1. α-cristobalite SiO2(101) surface with 4.9 single silanol groups/nm², reaction O-AlMeCl* + H → O-AlCl(CH2)* + H2 (hydrogen abstraction by a radical; following O-H* + AlMe2Cl → O-AlMeCl* + CH4; the grafted Al is bonded to one O and one OH of the surface), 1.63 nm² cell: transition-state theory on HSE06-D3(BJ)//r²SCAN+rVV10 (remark: not checked against measurements) log10 of the reaction rate per free site (s⁻¹) from the gas phase at 1 Torr and 100 °C 1.6, log10 of the reaction rate per free site (s⁻¹) from the gas phase at 1 Torr and 200 °C 2.1, log10 of the reaction rate per free site (s⁻¹) from the gas phase at 1 Torr and 300 °C 2.5, log10 of the reaction rate per free site (s⁻¹) from the gas phase at 1 Torr and 400 °C 2.7
2. H-terminated Ge(111) (one H per surface Ge atom), etch step (*Ge)SiBr3 + H2O(g) → *GeH + SiBr3(OH)(g) (H2O breaking the last Si-Ge back bond), 1.25 nm² cell: transition-state theory on RPBE//r²SCAN+rVV10 (remark: r2SCAN+rVV10 missed its lab check on barriers) log10 of the reaction rate per free site in s⁻¹ from the gas phase at 1 Torr and 25 °C -24.7, log10 of the reaction rate per free site in s⁻¹ from the gas phase at 1 Torr and 250 °C -13.3, log10 of the reaction rate per free site in s⁻¹ from the gas phase at 1 Torr and 600 °C -7.1